First-principles data

The band of the bend of OH bonded to Si (mixed with the Si-O stretch of OH bonded to Si; motion of the slab's own bonds; the 3rd highest in wavenumber of 3 such; 2 modes per cell) at the reacting site before the step O-H* + SiH3(NiPr2) → O-SiH3* + HNiPr2 on amorphous SiO2 with 4.1 OH per nm² (1.5 nm² cell) was studied in PBEsol (remark: not checked against measurements; one small patch, and a learned potential made the glass; rough, from few k-points), where its infrared intensity (per cell, summed over both in-plane directions) equals 960 km/mol. The band of the rock of CH3 bonded to N (mixed with the antisymmetric N-C stretch of CH3 bonded to N; the 4th highest in wavenumber of 4 such; one mode per cell) at the reacting site after the step N-H* + SiMe3(NMe2) → N-SiMe2(NMe2)* + CH4 on NH$_{2}$/NH-terminated β-Si$_{3}$N$_{4}$(0001) (6.0 NH$_{2}$ nm⁻², 6.0 NH nm⁻²) (slab model with a cell area of 1.5 nm²) was studied in PBEsol (remark: not checked against measurements; the product may have lower forms), where its infrared intensity (per cell, field normal to the surface) equals 0.1 km/mol. Within r²SCAN+rVV10, the band of the rock of CH3 bonded to Si (2 modes per cell) at the reacting site after the step SiH3CH3(g) → SiH3* + CH3* (at the two atoms of one dimer (bare Si and bare Si)) on Si(001)-(2×1) slab with the remaining surface sites passivated by hydrogen (slab model with a cell area of 2.4 nm²) (remark: not checked against measurements; the product may have lower forms) is found to have an infrared intensity (per cell, field normal to the surface) of 0.2 km/mol.